Simulation summary

Formula & Space group & Case & Theory & Result \\
\hline
Ge1 Hf1 Mo1 (100) & Pnma, #62 & slab thickness = 13.9 Å & r2SCAN meta-GGA & mean distance to the nearest neighbour 2.607 Å; distance between the film's outermost nuclei 12.75 Å; shortest distance between two atoms 2.455 Å \\
Fe1 La1 Si2 (100) & Cmcm, #63 & slab thickness = 10.3 Å & r2SCAN meta-GGA & mean distance to the nearest neighbour 2.520 Å; distance between the film's outermost nuclei 9.094 Å; shortest distance between two atoms 2.294 Å \\
Cu2 Hf1 (110) & I4/mmm, #139 & slab thickness = 9.2 Å & r2SCAN meta-GGA & mean distance to the nearest neighbour 2.621 Å; distance between the film's outermost nuclei 7.024 Å; shortest distance between two atoms 2.589 Å \\
Fe1 Pt1 Sb2 Ti2 (110) & I$\bar{4}$2d, #122 & slab thickness = 4.3 Å & HSE06 hybrid DFT & mean distance to the nearest neighbour 2.288 Å; distance between the film's outermost nuclei 2.899 Å; shortest distance between two atoms 1.864 Å \\
TaPtNiCu & I-4m2 & (100) surface, 7.5 Å film & r2SCAN meta-GGA & mean distance to the nearest neighbour 2.585 Å; distance between the film's outermost nuclei 5.879 Å; shortest distance between two atoms 2.505 Å \\
Ca1 Ir1 Pt1 Si2 (100) & P4/nmm, #129 & slab thickness = 6.1 Å & r2SCAN meta-GGA & mean distance to the nearest neighbour 2.518 Å; distance between the film's outermost nuclei 4.228 Å; shortest distance between two atoms 2.338 Å \\
Ge2 Pd6 S1 (10$\bar{1}$0) & P$\bar{6}$2m, #189 & slab thickness = 6.0 Å & r2SCAN meta-GGA & mean distance to the nearest neighbour 2.490 Å; distance between the film's outermost nuclei 4.469 Å; shortest distance between two atoms 2.468 Å \\
Sr2NiGe & R3m & (11-20) surface, 4.2 Å film & r2SCAN meta-GGA & mean distance to the nearest neighbour 2.590 Å; distance between the film's outermost nuclei 2.404 Å; shortest distance between two atoms 2.287 Å \\
Nb3Se4 & P63/m & (0001) surface, 5.1 Å film & r2SCAN meta-GGA & mean distance to the nearest neighbour 2.549 Å; distance between the film's outermost nuclei 4.042 Å; shortest distance between two atoms 2.506 Å \\
P1 S1 Y1 Zn1 & R$\bar{3}$m, #166 & two-dimensional crystal, N = 2 layers & HSE06+D3 & mean distance to the nearest neighbour 2.516 Å; height between the outermost atoms 22.00 Å; mean spacing of the layers 12.55 Å \\
Co2Pt & C2/m & (100) surface, 7.7 Å film & DFT (PBEsol) & mean distance to the nearest neighbour 2.471 Å; distance between the film's outermost nuclei 6.296 Å; shortest distance between two atoms 2.428 Å \\
Zr2RuPd & P4/mmm & (110) surface, 9.1 Å film & r2SCAN meta-GGA & mean distance to the nearest neighbour 2.740 Å; distance between the film's outermost nuclei 7.044 Å; shortest distance between two atoms 2.627 Å \\
RbMgMnCl6 & C2 & (100) surface, 13.0 Å film & HSE06 hybrid DFT & mean distance to the nearest neighbour 2.420 Å; distance between the film's outermost nuclei 12.80 Å; shortest distance between two atoms 2.216 Å \\
As1 Ba1 Pt2 Sb1 (010) & P2$_{1}$/m, #11 & slab thickness = 4.6 Å & r2SCAN meta-GGA & mean distance to the nearest neighbour 2.701 Å; distance between the film's outermost nuclei 2.958 Å; shortest distance between two atoms 2.485 Å \\
Al4 As3 Ga1 P2 (11$\bar{2}$0) & R3m, #160 & slab thickness = 5.9 Å & HSE06 hybrid DFT & mean distance to the nearest neighbour 2.388 Å; distance between the film's outermost nuclei 4.499 Å; shortest distance between two atoms 2.316 Å \\
Ca4ZrPd5 & P4/mmm & (101) surface, 10.1 Å film & r2SCAN meta-GGA & mean distance to the nearest neighbour 2.815 Å; distance between the film's outermost nuclei 9.374 Å; shortest distance between two atoms 2.630 Å \\